| Crystal | Space group | System | Functional | Calculated energy gap [eV] |
|---|---|---|---|---|
| Y2CuAgSn | Amm2 | at 6 GPa | GGA-PBEsol | 0.00 |
| Sc₂OS | R3̄m | - | r2SCAN-L | 0.00 |
| AgPbF₆ | P1̄ | - | HSE | 0.00 |
| Ti₂Ni | I4/mmm | - | HSE | 0.00 |